Calculated properties

bixbyite In2O3 (Ia-3), Mg on In's site next to N on O's site, charge +1, C1 symmetry
functional: PBEsol at r2SCAN's lattice
nitrogen–oxygen bond distance in the defect center: 1.369 angstrom
interatomic distance d_Mg–O from the defect Mg, averaged over 2 adjacent O atoms: 2.024 angstrom

ordered Hf0.5Zr0.5O2 (Pc), aluminum–nitrogen complex (Al_Zr–N_O), polar orthorhombic phase, Hf and Zr in alternate (001) planes, charge +1, at a 3-fold site of O, C1 symmetry
functional: RPBE at r2SCAN's lattice
nitrogen–oxygen bond distance in the defect center: 1.429 angstrom
interatomic distance d_Al–O from the defect Al, averaged over 2 adjacent O atoms: 1.847 angstrom

alpha-Al2O3 (R-3c), nitrogen–yttrium complex (N_O–Y_Al), charge +1, C1 symmetry
functional: PBEsol at r2SCAN's lattice
nitrogen–oxygen bond distance in the defect center: 1.552 angstrom

A-type La2O3, nitrogen–silicon complex (N_O–Si_La), charge +3, at a 4-fold site of O, C1 symmetry
functional: r2SCAN
nitrogen–oxygen bond distance in the defect center: 1.370 angstrom
interatomic distance d_Si–O from the defect Si, averaged over 3 adjacent O atoms: 1.637 angstrom
total spin moment m_spin: 1 μB